Computed values

## MnSnSb2O8 (space group Cmmm)
PBEsol+DMFT results
remark: not the ground state
highest long-lived on-site d-electron moment in the paramagnetic (PM) phase: 4.806 Bohr magnetons
largest unscreened (instantaneous) d-shell local moment: 4.826 Bohr magnetons

## Mn3Co2Pt3Ni4 (space group P4mm), Ag incorporated on the Ni sublattice (Ag_Ni) (next to 4 Mn, 4 Ni and 4 Pt), 25% Ag substitution
PBEsol+DMFT results
highest long-lived on-site d-electron moment in the paramagnetic (PM) phase: 3.910 Bohr magnetons
largest unscreened (instantaneous) d-shell local moment: 4.006 Bohr magnetons

## Na2InRhO4 (space group P2/m)
PBEsol+DMFT results
highest long-lived on-site d-electron moment in the paramagnetic (PM) phase: 0.026 Bohr magnetons
largest unscreened (instantaneous) d-shell local moment: 0.992 Bohr magnetons

## cubic perovskite SrFeO3 (space group Pm-3m), Zr substituting for Sr, 12.5% Zr
PBEsol+DMFT results
highest long-lived on-site d-electron moment in the paramagnetic (PM) phase: 3.981 Bohr magnetons
largest unscreened (instantaneous) d-shell local moment: 4.111 Bohr magnetons

## Zr2MnCu (space group P4/mmm)
PBEsol+DMFT results
highest long-lived on-site d-electron moment in the paramagnetic (PM) phase: 0.275 Bohr magnetons
largest unscreened (instantaneous) d-shell local moment: 1.853 Bohr magnetons

## MnPt14Pd (space group P4/mmm), neutral Pd-on-Pt antisite (site 2 of 5), 32-atom cell
PBEsol+DMFT results
highest long-lived on-site d-electron moment in the paramagnetic (PM) phase: 3.992 Bohr magnetons
largest unscreened (instantaneous) d-shell local moment: 4.086 Bohr magnetons

## Li2MgCoN2 (space group R3m)
PBEsol+DMFT results
remark: not the ground state
highest long-lived on-site d-electron moment in the paramagnetic (PM) phase: 2.781 Bohr magnetons
largest unscreened (instantaneous) d-shell local moment: 2.822 Bohr magnetons

## WFePt2 (space group P4/mmm)
PBEsol+DMFT results
highest long-lived on-site d-electron moment in the paramagnetic (PM) phase: 2.607 Bohr magnetons
largest unscreened (instantaneous) d-shell local moment: 2.805 Bohr magnetons

## Ca2Rh3Zn (space group R-3m), Li substituting for Zn, 1 in 4
PBEsol+DMFT results
highest long-lived on-site d-electron moment in the paramagnetic (PM) phase: 0.155 Bohr magnetons
largest unscreened (instantaneous) d-shell local moment: 1.095 Bohr magnetons

## Cs2Ag2TiS4 (space group P42/mcm), Nb incorporated on the Ti sublattice (Nb_Ti), 1 out of 4
PBEsol+DMFT results
highest long-lived on-site d-electron moment in the paramagnetic (PM) phase: 0.875 Bohr magnetons
largest unscreened (instantaneous) d-shell local moment: 1.751 Bohr magnetons

## RbH4VO2F4 (space group C2/c), neutral F monovacancy (v_F) (site 2 of 2), supercell of 24 atoms
PBEsol+DMFT results
highest long-lived on-site d-electron moment in the paramagnetic (PM) phase: 2.958 Bohr magnetons
largest unscreened (instantaneous) d-shell local moment: 3.008 Bohr magnetons

## CoAuAgSn2 (space group P3m1), neutral Au monovacancy (V_Au), supercell of 30 atoms
PBEsol+DMFT results
highest long-lived on-site d-electron moment in the paramagnetic (PM) phase: 0.276 Bohr magnetons
largest unscreened (instantaneous) d-shell local moment: 1.415 Bohr magnetons

## Mn3C2 (space group R-3c), (0001) facet, film 6.6 angstroms in thickness
PBEsol+DMFT results
highest long-lived on-site d-electron moment in the paramagnetic (PM) phase: 2.154 Bohr magnetons
largest unscreened (instantaneous) d-shell local moment: 2.736 Bohr magnetons

## chalcopyrite AgGaTe2, Ti incorporated on the Ag sublattice (Ti_Ag), 1 out of 8
PBEsol+DMFT results
highest long-lived on-site d-electron moment in the paramagnetic (PM) phase: 2.499 Bohr magnetons
largest unscreened (instantaneous) d-shell local moment: 2.704 Bohr magnetons

## L12 CrPt3 (space group Pm-3m), Zn incorporated on the Pt sublattice (Zn_Pt), 1 out of 24
PBEsol+DMFT results
highest long-lived on-site d-electron moment in the paramagnetic (PM) phase: 3.578 Bohr magnetons
largest unscreened (instantaneous) d-shell local moment: 3.809 Bohr magnetons

## RhCo8S8 (space group I4/mmm), N substituting for S (5-fold site), 1 in 16
PBEsol+DMFT results
highest long-lived on-site d-electron moment in the paramagnetic (PM) phase: 0.186 Bohr magnetons
largest unscreened (instantaneous) d-shell local moment: 1.506 Bohr magnetons

## 1T-TiS2, Ni incorporated on the Ti sublattice (Ni_Ti), 1 out of 9
PBEsol+DMFT results
highest long-lived on-site d-electron moment in the paramagnetic (PM) phase: 0.099 Bohr magnetons
largest unscreened (instantaneous) d-shell local moment: 1.407 Bohr magnetons

## FeAlSi (space group I4mm)
PBEsol+DMFT results
highest long-lived on-site d-electron moment in the paramagnetic (PM) phase: 0.606 Bohr magnetons
largest unscreened (instantaneous) d-shell local moment: 1.688 Bohr magnetons

## Hf2Ta2NbC5 (space group I4/mmm), (001) facet, film 11.2 angstroms in thickness
PBEsol+DMFT results
highest long-lived on-site d-electron moment in the paramagnetic (PM) phase: 0.067 Bohr magnetons
largest unscreened (instantaneous) d-shell local moment: 1.656 Bohr magnetons
mass enhancement factor: 1.016

## Fe2P2O7 (space group C2/m)
PBEsol+DMFT results
highest long-lived on-site d-electron moment in the paramagnetic (PM) phase: 3.874 Bohr magnetons
largest unscreened (instantaneous) d-shell local moment: 3.890 Bohr magnetons

## ZrCoBC, film with its surfaces parallel to the (100) planes, thickness: approx. 10 Å, indexing: ordered cell, substitution: Mn for outermost Co
PBEsol+DMFT results
highest long-lived on-site d-electron moment in the paramagnetic (PM) phase: 3.088 Bohr magnetons
largest unscreened (instantaneous) d-shell local moment: 3.342 Bohr magnetons

## CrFe5Pd2 (space group I4/mmm)
PBEsol+DMFT results
highest long-lived on-site d-electron moment in the paramagnetic (PM) phase: 1.498 Bohr magnetons
largest unscreened (instantaneous) d-shell local moment: 2.266 Bohr magnetons
mass enhancement factor: 2.999

## CaRhP (space group P213), (001) surface, 6.1 Å film
PBEsol+DMFT results
highest long-lived on-site d-electron moment in the paramagnetic (PM) phase: 0.072 Bohr magnetons
largest unscreened (instantaneous) d-shell local moment: 1.131 Bohr magnetons
mass enhancement factor: 1.056

## V5S4 (space group I4/m)
PBEsol+DMFT results
highest long-lived on-site d-electron moment in the paramagnetic (PM) phase: 0.246 Bohr magnetons
largest unscreened (instantaneous) d-shell local moment: 1.856 Bohr magnetons
mass enhancement factor: 1.315